At the r2SCAN meta-GGA level, Ba1 N1 Rh1 (space group P4₂/mmc) shows a principal component of the electric field gradient at the barium site of -15.5 ×10²¹ V/m², a Ba quadrupolar asymmetry parameter ηQ of 0.00, a size of the Ba NMR quadrupolar coupling CQ of 88.3 MHz, a max. NQR freq. (Ba) of 44.1 MHz, a principal component of the electric field gradient at the rhodium site of -14.7 ×10²¹ V/m² and a Rh quadrupolar asymmetry parameter ηQ of 0.24.

According to r2SCAN meta-GGA, Na4SrCl6 (space group Cmcm) has a principal component of the electric field gradient at the strontium site of 4.08 ×10²¹ V/m², a Sr quadrupolar asymmetry parameter ηQ of 0.91, a size of the Sr NMR quadrupolar coupling CQ of 30.1 MHz and a max. NQR freq. (Sr) of 4.66 MHz.

At the r2SCAN meta-GGA level, ZrNiRhZn (space group I-4m2) shows a principal component of the electric field gradient at the zirconium site of -0.23 ×10²¹ V/m², a Zr quadrupolar asymmetry parameter ηQ of 0.00, a size of the Zr NMR quadrupolar coupling CQ of 0.988 MHz, a max. NQR freq. (Zr) of 0.296 MHz, a principal component of the electric field gradient at the nickel site of -0.21 ×10²¹ V/m² and a Ni quadrupolar asymmetry parameter ηQ of 0.00.

At the r²SCAN+rVV10 level, Ag1 Bi1 Se2 (space group I4₁/amd) shows a principal component of the electric field gradient at the silver site of 2.57 ×10²¹ V/m², an Ag quadrupolar asymmetry parameter ηQ of 0.00, a principal component of the electric field gradient at the bismuth site of -6.13 ×10²¹ V/m², a Bi quadrupolar asymmetry parameter ηQ of 0.00, a size of the Bi NMR quadrupolar coupling CQ of 62.6 MHz and a max. NQR freq. (Bi) of 10.4 MHz.

According to r2SCAN meta-GGA, La1 Ni6 Sn6 (space group Immm) has a principal component of the electric field gradient at the lanthanum site of -4.96 ×10²¹ V/m², a La quadrupolar asymmetry parameter ηQ of 0.11, a size of the La NMR quadrupolar coupling CQ of 24.7 MHz and a max. NQR freq. (La) of 5.28 MHz.

At the r2SCAN meta-GGA level, Ba12RhPd6 (space group R-3) shows a principal component of the electric field gradient at the rhodium site of -3.49 ×10²¹ V/m², a Rh quadrupolar asymmetry parameter ηQ of 0.00, a principal component of the electric field gradient at the palladium site of 4.56 ×10²¹ V/m², a Pd quadrupolar asymmetry parameter ηQ of 0.80, a size of the Pd NMR quadrupolar coupling CQ of 72.8 MHz and a max. NQR freq. (Pd) of 19.9 MHz.

According to r2SCAN meta-GGA, O6 Ta1 Tl1 W1 (space group Ima2) has a principal component of the electric field gradient at the tungsten site of 32.6 ×10²¹ V/m² and a W quadrupolar asymmetry parameter ηQ of 0.07.

At the r²SCAN+rVV10 level, C₃H₁₀N₉NaO₅ (space group Pc) shows a principal component of the electric field gradient at the sodium site of 1.16 ×10²¹ V/m², a Na quadrupolar asymmetry parameter ηQ of 0.48, a size of the Na NMR quadrupolar coupling CQ of 2.91 MHz and a max. NQR freq. (Na) of 1.51 MHz.

At the r²SCAN+rVV10 level, Cl8 Pb1 Sn2 Sr1 (space group P1̄) shows a principal component of the electric field gradient at the tin site of -8.58 ×10²¹ V/m² and a Sn quadrupolar asymmetry parameter ηQ of 0.34.

At the r2SCAN meta-GGA level, Cu1 Ga1 La1 (space group P6̄m2) shows a principal component of the electric field gradient at the copper site of 10.9 ×10²¹ V/m², a Cu quadrupolar asymmetry parameter ηQ of 0.00, a size of the Cu NMR quadrupolar coupling CQ of 58.0 MHz, a max. NQR freq. (Cu) of 29.0 MHz, a principal component of the electric field gradient at the gallium site of 10.0 ×10²¹ V/m² and a Ga quadrupolar asymmetry parameter ηQ of 0.00.

At the r²SCAN+rVV10 level, Ac1 H1 I1 (space group R3̄m) shows a principal component of the electric field gradient at the actinium site of 0.61 ×10²¹ V/m², an Ac quadrupolar asymmetry parameter ηQ of 0.00, a principal component of the electric field gradient at the hydrogen site of 0.02 ×10²¹ V/m², a principal component of the electric field gradient at the iodine site of 4.65 ×10²¹ V/m², an I quadrupolar asymmetry parameter ηQ of 0.00 and a size of the I NMR quadrupolar coupling CQ of 77.4 MHz.

According to r2SCAN meta-GGA, Ag1 Co1 Se2 (space group C2/m) has a principal component of the electric field gradient at the silver site of -17.9 ×10²¹ V/m² and an Ag quadrupolar asymmetry parameter ηQ of 0.03.